amorphous SiO2 with 4.1 OH per nm², reaction [C5H15N2Si]* + Ru(tmm)(CO)3 → [C5H15N2Si]Ru(tmm)(CO)2* + CO (Ru(tmm)(CO)3 = tricarbonyl(trimethylenemethane)ruthenium) at a full inhibitor layer of tris(dimethylamino)(methyl)silane (bound by SiMe(NMe2)3 + H* → SiC5H15N2* + C2H7N; 1.4 per nm²), less one molecule per cell,, 1.45 nm² cell, gas at 10 Pa | transition-state theory on HSE06-D3(BJ)//r²SCAN+rVV10 (remark: not checked against measurements; an unconfirmed saddle; one patch of a glass that a learned potential made; the slab has a lower form; with estimated vibrations) | base-10 logarithm of the per-site net rate in s⁻¹ at 150 °C, assuming no competing reactions -23.9 | base-10 logarithm of the per-site net rate in s⁻¹ at 250 °C, assuming no competing reactions -19.6 | base-10 logarithm of the per-site net rate in s⁻¹ at 350 °C, assuming no competing reactions -16.6